Al5Ag2Sr (Immm), (103)-oriented surface, terminated by Ag over 2 Al | r²SCAN | isotropic surface stress f (tensile positive) 0.9 N/m
Ca5Se4S (Immm), (010) surface, ending in Ca5Se4S over Ca5Se4S | r2SCAN+rVV10 | isotropic surface stress f (tensile positive) 1.0 N/m
BaPtGa2 (Cmcm), (001) surface, ending in Ga over BaPt | r²SCAN | isotropic surface stress f (tensile positive) -0.2 N/m
LaPdIn4 (Cmcm), (010) surface, ending in half a plane of In over In | r²SCAN | isotropic surface stress f (tensile positive) 0.9 N/m
TaMn2B4 (Immm), (011) surface, ending in half a plane of Ta over Mn | r²SCAN | isotropic surface stress f (tensile positive) 1.1 N/m
LiO3 (lithium ozonide) (Imm2), (110)-oriented surface, terminated by O over LiO | r²SCAN | isotropic surface stress f (tensile positive) 0.3 N/m
cubic barium chloride, (111)-oriented surface, terminated by Cl over Ba | r2SCAN+rVV10 | isotropic surface stress f (tensile positive) 0.7 N/m
PtY6Se5 (C2/m), (10-1)-oriented surface, terminated by Y over Y4PtSe5 | r²SCAN | isotropic surface stress f (tensile positive) 1.6 N/m
Cu3Sr2 (Cmcm), (001)-oriented surface, terminated by Cu3Sr2 over Cu3Sr2 | r²SCAN | isotropic surface stress f (tensile positive) 0.6 N/m
AuRuSc2 (P4/mmm), (100)-oriented surface, terminated by half a layer of Sc over RuAu | r²SCAN | isotropic surface stress f (tensile positive) 1.4 N/m
CsI4 (P21/c), (102)-oriented surface, terminated by I over CsI | r2SCAN+rVV10 | isotropic surface stress f (tensile positive) 0.0 N/m
ScAgBaTe3 (P21/m), (100)-oriented surface, terminated by Ag over Te | r2SCAN+rVV10 | isotropic surface stress f (tensile positive) 0.2 N/m
K3GeO3NH2 (P-1), (011)-oriented surface, terminated by H over K | r²SCAN | isotropic surface stress f (tensile positive) 0.6 N/m
Sc2SbSe (Pnma), (001)-oriented surface, terminated by Sc over Sb | r²SCAN | isotropic surface stress f (tensile positive) -0.8 N/m
PtB (platinum monoboride) (P-3m1), (0001)-oriented surface, terminated by Pt over B | r²SCAN | isotropic surface stress f (tensile positive) -4.3 N/m
Cu2HfTe3 (C2/m), (20-1) surface, ending in Te over Te and Hf | r²SCAN | isotropic surface stress f (tensile positive) 0.4 N/m
Sr6Zn2N (P21/c), (010) surface, ending in Sr over Sr and Zn | r²SCAN | isotropic surface stress f (tensile positive) 0.5 N/m
Nb2BiCsO7 (Pmc21), (100)-oriented surface, terminated by half a layer of Cs over O | r²SCAN | isotropic surface stress f (tensile positive) -0.1 N/m
NbHf4C4 (I4/m), (101)-oriented surface, terminated by Hf over C, Hf and C | r²SCAN | isotropic surface stress f (tensile positive) 1.0 N/m
ScBa2O4 (I4/mmm), (001)-oriented surface, terminated by O over Ba | r²SCAN | isotropic surface stress f (tensile positive) 1.4 N/m
Ni2CaSi2 (I4/mmm), (101)-oriented surface, terminated by half a layer of Ca over Ni | r²SCAN | isotropic surface stress f (tensile positive) 0.8 N/m
MnWB (Pnma), (100)-oriented surface, terminated by B over Mn | r²SCAN | isotropic surface stress f (tensile positive) 4.0 N/m
Ti2P (P-62m), (10-10)-oriented surface, terminated by Ti over P, Ti and Ti2P | r²SCAN | isotropic surface stress f (tensile positive) 1.5 N/m
B1 lanthanum antimonide, (100)-oriented surface, terminated by LaSb over LaSb | r2SCAN+rVV10 | isotropic surface stress f (tensile positive) 0.8 N/m